Simulation summary

GFN1-xTB (tight binding) predicts that 3R-WS2 (R3m) has an E − E_2H of -1.13 meV atom⁻¹. PBE gives ordered Mg₀.₂₅Cd₀.₇₅S₀.₃₇₅Se₀.₆₂₅ (Cm) (-1% (001) biaxial strain) an electron band mass of 0.12 m₀.